Simulation summary

Calculations on Nb3Bi2N (space group I4/mmm) with r²SCAN yield a shear modulus of 28 GPa and a modulus of elasticity in tension of 71 GPa.
With r²SCAN, we obtain for LuTi5Pt5AuGe6 (space group R3m, no. 160) a volume per atom of 18 A^3/atom.
With r2SCAN+rVV10, we obtain for K4NaInS4 (potassium sodium indium sulfide) (space group I222, no. 23) a density of 2.44 g/cm3, an energy above the lowest-energy combination of other phases of -4 meV/atom and an energy of cohesion of 3.27 eV atom⁻¹.
Calculations on TiVMoN3 (titanium vanadium molybdenum nitride) (space group P-6, no. 174) with r²SCAN (remark: the magnetic order is undecided) yield a site magnetic moment (max.) of 0.20 μ_B, a magnetisation μ_0M of 0.00 T, an absolute value of the spin polarization at E_F of 0.00 % and a lowest energy among non-FM spin configurations, referenced to FM of -1 meV per magnetic atom.
Calculations on ZnS2 (zinc sulfide) (space group Pnnm, no. 58) with HSE yield a magnetization M of 0.0 μB per atom.
Calculations on As23Se2S24Br23 (space group P1, no. 1) with HSE06+D3 yield a computed band gap E_g of 1.8 eV.
With HSE, we obtain for Ag24(AsO4)7(PO4) (space group R3) a volume per atom of 15 A^3/atom.
Calculations on Fe7B2 (space group Cmmm) with r²SCAN yield a magnetization M of 1.9 μB per atom.
With r²SCAN, we obtain for Cu7Si2 (copper silicide) (space group Cmcm, no. 63) a density of 7.96 g/cm3, an energy above the lowest-energy combination of other phases of 41 meV/atom, an energy of cohesion of 4.10 eV atom⁻¹ and a N(E_F) of 0.29 per eV per atom.
Calculations on the Ba-Pt-Zn compound BaPtZn (space group P63/mmc, no. 194) with r²SCAN yield a magnetization M of 0.0 μB per atom.
Calculations on Mg6Be6PbSn11P24 (space group C2, no. 5) with r2SCANh yield a volume per atom of 22 A^3/atom.
With r²SCAN, we obtain for La4Ni3Ir (space group R-3m) a volume per atom of 27 A^3/atom.
Calculations on AgZn2GaTe4 (silver zinc gallium telluride) (space group I-42m, no. 121) with HSE yield a computed band gap E_g of 1.7 eV.
Calculations on TmAuS2 (thulium gold sulfide) (space group Pnma, no. 62) with r²SCAN yield an incompressibility of 60 GPa.
Calculations on Ca3Ag8BeV16O48 (space group P1, no. 1) with GGA-PBEsol yield a computed band gap E_g of 1.4 eV.
Calculations on A-site-ordered perovskite YCu3Fe4O12 with r2SCAN+U yield an incompressibility of 211 GPa.
Calculations on ordered Ga0.5Al0.5N (space group P3m1, no. 156) with HSE yield a computed band gap E_g of 4.2 eV.
With r²SCAN, we obtain for the La-Ni-In compound LaNi3In2 (space group P6/mmm, no. 191) a volume per atom of 18 A^3/atom.
With r2SCAN+rVV10, we obtain for CsTi3Bi4Se (space group P6/mmm) an incompressibility of 32 GPa.
With r2SCAN+rVV10, we obtain for NaTh2Ga2Ge2N2 (space group P-3m1, no. 164) a shear modulus of 43 GPa and a modulus of elasticity in tension of 105 GPa.
Calculations on MgAl4SiAs6 (space group P-421m, no. 113) with r²SCAN yield a density of 3.67 g/cm3, an energy above the lowest-energy combination of other phases of 12 meV/atom and an energy of cohesion of 3.71 eV atom⁻¹.
With HSE, we obtain for Si5O4Se6 (space group P42/m, no. 84) a computed minimum direct energy gap of 3.86 eV and a computed band gap including spin-orbit coupling of 3.85 eV.
With the study of adsorption in HSE06 (starting from r2SCAN's structures), we obtain for a TlCaPb2SnV3O12(001) slab (space group P-1, no. 2) (slab: large) an OH adsorption energy (HSE06) of 1.42 eV.
With r2SCAN+U+rVV10, we obtain for LiTiV2F15 (lithium titanium vanadium fluoride) (space group R3c, no. 161) a barrier height for layer gliding of 1.31 meV/Å^2.